| Formula | Space group | Case | Theory | Remark | Result |
|---|---|---|---|---|---|
| CaLaCu2Si2Ge2 | Amm2, No. 38 | m/n superlattice, m = 1, n = 1 | r2SCAN meta-GGA | - | density 5.579 g/cm³; mean distance to the nearest neighbour 2.583 Å; lattice constant a 4.089 Å; lattice constant b 4.260 Å; lattice constant c 17.34 Å; mean distance from Si to its 3 nearest neighbours 2.423 Å |
| PtPdNiGa | Pmmm, No. 47 | - | PET-OMat-S (machine-learned potential) | - | formation energy -0.41 eV per atom |
| Nb6TlIn | Pm-3, No. 200 | m/n superlattice, m = 1, n = 1 | r2SCAN meta-GGA | - | density of states within about 0.4 eV of the Fermi level 1.256 states/eV per atom |
| ordered Sr3Sn0.5Si0.5O | P4/mmm, No. 123 | m/n superlattice, m = 2, n = 2 | MACE-MPA-0 (machine-learned potential) | - | formation energy -1.46 eV per atom |
| Nb5Mn | Cmmm, No. 65 | - | SevenNet-l3i5 (machine-learned potential) | - | volume 17.2 Å³ per atom |
| OsCoSn4 | I422, No. 97 | - | DFT (PBEsol) | - | formation energy -0.05 eV per atom |
| Ti2HfTaC2N2 | Cm, No. 8 | m/n superlattice, m = 1, n = 1 | r2SCAN meta-GGA | - | volume 10.7 Å³ per atom |
| Ni2CuAuSn8 | P4/mmm | 1 + 1 superlattice | DFT-LDA | - | density of states within about 0.4 eV of the Fermi level 0.437 states/eV per atom |
| Cd4SeTe3 | R3m | - | HSE06 hybrid DFT | - | median energy of the optical transitions 5.203 eV |
| WIr2 | C2/m | - | r2SCAN meta-GGA | - | volume 14.7 Å³ per atom |
| BaGaBi | P3m1, No. 156 | - | SevenNet-0+D3(BJ) (machine-learned potential) | doubtful: it relaxed to a cell whose proportions differ from the given one's by over 8% | elastic constant C44 13.28 GPa; Poisson's ratio (Hill average) 0.373; longitudinal speed of sound in a polycrystal 2.520 km/s; transverse speed of sound in a polycrystal 1.133 km/s; elastic Debye temperature 118.4 K |
| PbTiS3 | Pm-3m, No. 221 | - | SCAN | - | density of states within about 0.4 eV of the Fermi level 0.244 states/eV per atom |